| formula | system | method | remark | initial-state O 1s binding-energy shift (relative to its element's mean in the defect-free film) [eV] | initial-state O 1s binding-energy shift (relative to the same atom without the defect) [eV] |
|---|---|---|---|---|---|
| amorphous form of InGaZnO$_4$ | O atom (bonded to 2 In, 1 Ga and 1 Zn; 3.27 Å from the defect) at an O vacancy (charge +2; the missing O was bonded to 2 Ga and 1 Zn; nearest metals Ga at 2.3 Å, Zn at 2.4 Å, Ga at 2.4 Å, Ga at 3.1 Å and In at 3.5 Å) | r2SCAN | not checked against measurements; a learned potential made the glass; without the cell's charged background, about 0.2 eV higher per unit of positive charge; with the core hole its sign may differ | 0.54 | 0.17 |